- GeV2O5 (space group C2/c, #15): DFT (r2SCAN) maximum local moment m_max 1.47 Bohr magnetons, spontaneous magnetization 0.58 T, energy change from FM to the most stable non-FM ordering 2 meV per magnetic atom
- Ti2GeO2 (space group C2/m, #12): DFT-PBEsol total magnetic moment per atom 0.00 μ_B/atom